Computed values

monoclinic In3Sc2N5 (C2/m), +2% [001] uniaxial strain by r²SCAN -> mean electron effective mass 0.19 electron masses
YAuSnS3 (Cmcm), +1.5% biaxial strain in the (001) plane by GGA-PBEsol (remark: doubtful) -> mean electron effective mass 0.41 electron masses
tetragonal PbGeSi4N8 (I-4), sheared by +1.5% between the [100] and [001] axes by r²SCAN -> mean electron effective mass 0.43 electron masses
rhombohedral In3GaAl3P7 (R3m), -1% (0001) biaxial strain by GGA-PBEsol -> mean electron effective mass 0.36 electron masses
trigonal La3LuSc2O9 (P3m1) by r²SCAN -> mean electron effective mass 1.81 electron masses
cubic BeZn3Se4 (P-43m) by HSE -> mean electron effective mass 0.16 electron masses
triclinic C18H12N4 (P-1) by r2SCAN+D3(BJ) -> mean electron effective mass 1.36 electron masses
rhombohedral SrB2PtO6 (R-3), -1.2% (0001) biaxial strain by r²SCAN -> mean electron effective mass 2.33 electron masses
cubic NaScRuH6 (F-43m) by WC -> mean electron effective mass 0.77 electron masses
monoclinic Cd2TaN3 (C2/m), +2.4% [100] uniaxial strain by r²SCAN (remark: doubtful) -> mean electron effective mass 0.30 electron masses
orthorhombic BaSeBr (Immm) by r²SCAN -> mean electron effective mass 0.55 electron masses
monoclinic C2H4N2Te2 (P21/c) by LDA -> mean electron effective mass 1.10 electron masses
tetragonal K2TlNbO4 (I-42m) by GGA-PBEsol (remark: doubtful) -> mean electron effective mass 1.08 electron masses
tetragonal RbMg4PAs2 (P4/mmm) by GGA-PBEsol (remark: doubtful) -> mean electron effective mass 0.37 electron masses
triclinic NaGaCl3Br (P1) by PBEsol+D3(BJ) -> mean electron effective mass 0.57 electron masses
monoclinic C10H10Cl6IN2P (C2/m) by r2SCAN+D3(BJ) -> mean electron effective mass 1.18 electron masses
triclinic FeTeCl7 (P1) by r2SCAN+D3(BJ) (remark: doubtful) -> mean electron effective mass 7.47 electron masses
C4Br4S3 (P-1) by rVV10 (remark: doubtful) -> mean electron effective mass 1.45 electron masses
trigonal ScInN2 (P3m1), -1.2% [0001] uniaxial strain by r²SCAN -> mean electron effective mass 0.22 electron masses
triclinic C30H36Br2N2S4 (P-1) by rVV10 (remark: doubtful: the gap is so narrow that the bands may be inverted) -> mean electron effective mass 1.57 electron masses
Ti3Ni3PtBi4 (Cm) by r²SCAN -> mean electron effective mass 0.63 electron masses
orthorhombic CO2 (Pbcn) by r²SCAN -> mean electron effective mass 0.72 electron masses
α-GeSe (Pnma), +1.5% [010] uniaxial strain by r2SCAN+rVV10 -> mean electron effective mass 0.25 electron masses
Be2Si2P3As (C2) by SCAN+rVV10 -> mean electron effective mass 0.33 electron masses
SiH3BrClF (Pnma) by rVV10 -> mean electron effective mass 3.87 electron masses
GaS (Cmcm) by r2SCAN+D3(BJ) (remark: doubtful) -> mean electron effective mass 0.55 electron masses
trigonal Mg3Cd3Se4Te2 (P3m1) by AM05 -> mean electron effective mass 0.12 electron masses
triclinic SbAs7O12 (P1) by HSE06+D3(BJ) -> mean electron effective mass 1.09 electron masses
monoclinic C2I4O2Pt2 (C2/c), at a pressure of 2 GPa by r2SCAN+D3(BJ) (remark: doubtful) -> mean electron effective mass 1.40 electron masses
trigonal Li2PbF6 (P-31m) by LDA+U -> mean electron effective mass 0.81 electron masses
CH4N2Se (Pmc21) by rVV10 -> mean electron effective mass 2.07 electron masses
tetragonal K2HgSiTe4 (I-42m), +1.5% [001] uniaxial strain by GGA-PBEsol -> mean electron effective mass 0.30 electron masses